DFT results

When Te substituting for Cl (next to 1 Na and 1 Sc) in NaScIn2Cl6 (space group R3) (1 in 18) is calculated with LDA (remark: doubtful), the total spin moment ms of the cell is 0.107 μB and the largest on-site spin moment is 0.020 μB.
We ran HSE06 on Sr substituting for Mg (SrMg) in barium magnesium iridium oxide (Ba2MgIrO6) (space group Fm-3m, no. 225) (on 1 of 4 sublattice sites) (remark: not the ground state; doubtful: the cells may be in different spin or electronic states, so their differences needn't come from the stated change) and found that its total spin moment ms of the cell is 12 μB.
We ran r2SCAN on a neutral vacancy on the Br sublattice (VBr) in Cs4H3Br (space group Pmmm, no. 47) (periodic cell with 32 atoms) and found that its total spin moment ms of the cell is 1 μB and its largest on-site spin moment is 0.027 μB.
We ran vdW-DF on a neutral Cr-on-Mn antisite in Mn2Cr3GaS8 (space group R-3m) (28-atom cell) and found that its total spin moment ms of the cell is 1 μB and its largest on-site spin moment is 4.207 μB.